Compound & Case & Theory & Remark & Harmonic wavenumber [cm-1] & Harmonic wavenumber with D in place of H [cm-1] \\
\hline
hydroxylated α-cristobalite SiO$_2$(101) (single silanols, 4.9 OH/nm²) & band of the Si-O stretch of OH bonded to Hf and Si (one mode per cell) at the reacting site after the step O-H* + Hf(NEtMe)4 → O-Hf(NEtMe)3* + HNEtMe, cell covering 1.6 square nanometres & r2SCAN+rVV10 & such values missed their lab check in r2SCAN+rVV10; the product may have lower forms & 876 & 874 \\